Calculations on the Se_Si-Se_Si associate in silicon (charge +2, atom: Se with 3 Si at 2.39 to 2.40 Å, part of the defect) with r2SCAN ΔSCF (remark: such values missed their lab check, which had only other elements; one k-point can split like atoms by about 0.3 eV) yield a Se 3d initial-state CLS vs. Se_Si (q = 0) of 0.14 eV.